Calculated properties

Crystal, Symmetry, Case, Functional, Remark, Result
InSnTe2, P4/mmm, -, TPSS, -, V/N 31.5 Å³/atom
Sc2AlN3, I-4m2, -, GW (G0W0 from PBE), -, computed band gap Eg 3.17 eV
Ta3VO10, Pm, under 5 GPa pressure, r2SCANh, -, computed band gap Eg 2.55 eV
TaNb2VO10, Pm, at 3 GPa, PBE+U, -, effective mass of electrons 1.04 m_0
ordered Sn0.625Ge0.375O, P4mm, "ordered, space group P4mm, 50% unlike pairs", rVV10, -, lowest zone-centre optic mode frequency (negative when imaginary) -50.69 cm⁻¹
Fe2Si3, P-4c2, "biaxial ε∥ = +1.5%, (001) plane", DFT-PBEsol, -, avg. in-plane stress (+ = tension) 6.005 GPa
MoCo, R-3m, -, DFT-r2SCAN, not the ground state; doubtful, V/N 13.5 Å³/atom
InAl2P2As, P3m1, -, LAK, -, hole conductivity effective mass (directional harmonic mean) 0.297 m_0; isotropic shear modulus μ (Hill approximation) 45.64 GPa; Hill Young's modulus EH 114.1 GPa; elastic tensor component C11 141.7 GPa; elastic tensor component C12 46.01 GPa
Al3SbAs2, I-4m2, -, DFT-PBEsol, -, elastic tensor component C13 49.09 GPa; elastic tensor component C33 95.27 GPa; elastic tensor component C44 44.60 GPa; Hill-averaged Poisson ratio 0.272; calculated Vickers hardness (empirical relation) 5.270 GPa; vL (polycrystal) 5.338 km/s
Ta2CS, R-3m, "biaxial ε∥ = -3.6%, (10-10) plane", DFT-PBEsol, -, computed band gap Eg 0.00 eV
B2Nb2SO7, Cm, -, PBE0@PBE, -, computed band gap Eg 3.15 eV
In3Al2GaSe6, -, "nanosheet, uniaxial Δa/a0 = +0.75%, with a the shortest lattice vector", CHGNet 0.3.0 (machine-learned potential), -, "total energy per atom referenced to zero strain 0.086 meV atom⁻¹; σ2D (uniaxial, tensile positive) 0.143 N/m"